1. K2AgMnF6 [Fm-3m, No. 225]: GGA-PBE formation energy per atom -2.3 eV per atom
2. CdZnTe2 [P3m1]: PET-OMat-S+D3(BJ) (machine-learned potential) formation energy per atom -0.4 eV per atom
3. BaAl2 [Fd-3m]: PET-OMat-S (machine-learned potential) formation energy per atom -0.2 eV per atom
4. TbCoGe [Pnma, #62]: GGA-PBE formation energy per atom -0.6 eV per atom
5. dolomite-type SrB$_2$SnO$_6$: LAK formation energy per atom -2.7 eV per atom
6. Sc3AlO6 [Cm]: MACE-MPA-0 (machine-learned potential) formation energy per atom -3.5 eV per atom
7. Co2Cu2InAl [P-6m2]: PET-OMat-S (machine-learned potential) formation energy per atom 0.0 eV per atom
8. TaNb$_2$MoCo$_8$ [P3m1, #156]: SevenNet-0 (machine-learned potential) formation energy per atom -0.2 eV per atom